Simulation summary

| compound | symmetry | case | theory | remark | ΔE_sub [eV] |
|---|---|---|---|---|---|
| AgCu4 | #139 | Ni incorporated on the Cu sublattice (next to 12 Cu), site fraction 1/20 | LDA | doubtful: it includes the strain energy of another functional's geometry | 0.0 |
| Co2HfSi2 | #139 | Mn incorporated on the Co sublattice, site fraction 1/10 | mBEEF | doubtful: it includes the strain energy of another functional's geometry | 1.1 |
| silver aluminum telluride | #122 | Be incorporated on the Ag sublattice, site fraction 1/10 | SevenNet-l3i5 (machine-learned potential) | - | 0.0 |
| Hf2IrSi2 | #12 | Bi incorporated on the Si sublattice, site fraction 1/12 | MACE-MPA-0 (machine-learned potential) | - | 3.2 |
| In5AlP2As4 | #156 | C incorporated on the P sublattice (next to 3 Al and 1 In), site fraction 1/8 | r2SCAN | - | 3.6 |
| Zr2Ir6B | #123 | Sc incorporated on the Zr sublattice, site fraction 1/8 | PBEsol | - | 0.2 |
| AgIn | #191 | Pb incorporated on the Ag sublattice, site fraction 1/18 | PET-MAD-S 1.6 (machine-learned potential) | - | 1.1 |
| SrCu2O3 | #65 | N incorporated on the O sublattice (3-fold site), site fraction 1/18 | AM05 | doubtful: it includes the strain energy of another functional's geometry | 3.3 |
| Mg2RuGa | #194 | Ag incorporated on the Ru sublattice, site fraction 1/8 | AM05 | doubtful: it includes the strain energy of another functional's geometry | -0.1 |
| YBiO3 | #15 | Ge incorporated on the Bi sublattice, site fraction 1/8 | PBEsol | - | 0.4 |
| SrAu2Zn2 | #67 | Ag incorporated on the Zn sublattice (4-fold site), site fraction 1/12 | WC | doubtful: it includes the strain energy of another functional's geometry | 0.3 |
| Y4AsSe3 | #221 | Lu incorporated on the Y sublattice (next to 2 As and 4 Se), site fraction 1/16 | rev-vdW-DF2 | doubtful: it includes the strain energy of another functional's geometry | 0.4 |
| Hf6ZrN7 | #12 | S incorporated on the N sublattice (site 3 of 4), site fraction 1/21 | OFR2 | doubtful: it includes the strain energy of another functional's geometry | 2.8 |
| B20 NiSi | P213 | Fe substituting for Ni, 1 in 16 | PBEsol | - | -0.8 |
| AlB3N4 | P-43m | Si substituting for B, 1 in 12 | MACE-MPA-0 (machine-learned potential) | - | 1.1 |
| germanium difluoride | #19 | Bi incorporated on the Ge sublattice, site fraction 1/8 | r2SCAN | doubtful: it includes the strain energy of another functional's geometry | 0.8 |
| Ga2NAs | #6 | C incorporated on the N sublattice (site 3 of 3), site fraction 1/6 | LDA | doubtful: it includes the strain energy of another functional's geometry | 1.9 |
| thortveitite-type In2Ge2O7 | C2/m | Li substituting for In, 1 in 6 | r2SCAN | - | 4.6 |
| Sc4PdNi2Cu | #166 | Zn incorporated on the Pd sublattice, site fraction 1/4 | WC | doubtful: it includes the strain energy of another functional's geometry | 1.1 |
| ordered PtS1.5Se0.5 | - | Sb incorporated on the S sublattice (site 3 of 3) in a sheet, site fraction 1/18 | r2SCAN | - | 1.3 |
| BaCu2Sb2Se6 | #2 | Bi incorporated on the Se sublattice (next to 1 Cu and 2 Sb), site fraction 1/18 | PBEsol | - | 1.1 |
| Ru3AuAl4 | #47 | Ga incorporated on the Al sublattice (next to 6 Al and 8 Ru), site fraction 1/16 | PBEsol | - | 0.7 |
| Zr3IrRhAuZn3 | P3 | Fe substituting for Ir, 1 in 6 | r²SCAN+rVV10 | doubtful: it includes the strain energy of another functional's geometry | 2.2 |
| Sc6CuTe2 | #189 | S incorporated on the Te sublattice, site fraction 1/6 | r2SCAN | - | -0.4 |